HSE06 hybrid DFT predicts that an O vacancy near the interface of amorphous Al2O3 on amorphous SiO2 (3.1 Å into the amorphous SiO2 from interface 1, at a site bonded to 2 Si) (remark: one site in one model; a metastable level; includes a wider rearrangement of the stack; this method missed its lab check; includes rebonding) has a vertical level above valence band of amorphous Al2O3 (charge +1 to 0) of 5.55 eV, a relaxation energy after the vertical transition (charge +1 to 0) of 4.34 eV and a mass-weighted displacement ΔQ between the charge states (+1/0) of 20.4 amu^½ Å.